First-principles data

## Pca21-phase Hf0.5Zr0.5O2 doped with 6.25% La and 6.25% Sc (cation-site basis) and containing 3.12% compensating O vacancies (O-site basis), stress-free, one quasi-random Hf14Zr14La2Sc2O62 cell, single domain, axis 1 the long one and 3 along the polarization as counted from fluorite
HSE06 results
remark: not checked against measurements; the polar phase is strongly distorted
elastic modulus C44: 72 GPa
elastic modulus C55: 52 GPa
elastic modulus C66: 87 GPa

## SiI2OC(CH3)(CHC(CH3)(O)) on CoSi2(111), Si termination
rev-vdW-DF2 results
remark: this method missed its lab check
E_form relative to CH4, H2O, SiH4, HI and H2 gases: 1.27 eV

## reaction Ni(dmap)2* → Ni(CH3N(CH3)CHCH(CH3)O)(dmap)* + H* on Ni/Si-terminated NiSi(111), dmap: 1-dimethylamino-2-propoxide
harmonic transition-state theory on optB88-vdW//rev-vdW-DF2 results
remark: the same calculation in rev-vdW-DF2 missed its lab check on barriers; the surface itself rearranges; DFT didn't follow the whole path
200 °C forward rate constant, log10(k/s⁻¹): -6.5
300 °C forward rate constant, log10(k/s⁻¹): -3.1
400 °C forward rate constant, log10(k/s⁻¹): -0.7
lg(k_rev/s⁻¹) at 300 °C, site-normalised, unit coverages: -19.9
log10 of the fraction of gas-phase collisions with the surface that lead to reaction at 300 °C: 0.0

## gas-phase abstraction Co(tmeda)Cl2 + H → Co(tmeda)Cl + HCl, tmeda: tetramethylethylenediamine
ωB97X-D3(BJ) results
entropy change from separated reactants to the triplet-path TS at 298 K and 1 bar: -100.9 J/(mol K)
ΔE_ZPE (triplet TS minus separated reactants): 13.4 kJ/mol